Q: What does r2SCAN give for VTaCs$_2$O$_6$ [P2$_1$, monoclinic]?
A: The theoretical VBM–CBM gap is 3.85 eV.

Task: estimate the HSE06 result for PdCa$_2$F$_6$ [Cmce, orthorhombic].
Answer: theoretical VBM–CBM gap 3.79 eV

Q: What does r2SCAN give for Pt$_2$AcSi$_2$ [I4/mmm, tetragonal]?
A: The theoretical VBM–CBM gap is 0.00 eV.

Task: estimate the evGW0 result for Cd2OCl2 [P-3m1].
Answer: theoretical VBM–CBM gap 2.94 eV

Task: estimate the r2SCAN result for C54 TiGe2 [Fddd].
Answer: theoretical VBM–CBM gap 0.00 eV
Experiment gives it a band gap of 0 eV (metallic, no gap).

Task: estimate the HSE06 result for HgNa$_2$S$_2$ [Ibam, orthorhombic].
Answer: theoretical VBM–CBM gap 2.14 eV

Q: What does GW (G₀W₀@r2SCAN) give for BaLiSb [Pnma, orthorhombic] (start: r²SCAN)?
A: The theoretical VBM–CBM gap is 1.35 eV.

Task: estimate the HSE06 result for LaTeCl [P4/nmm, tetragonal].
Answer: theoretical VBM–CBM gap 1.24 eV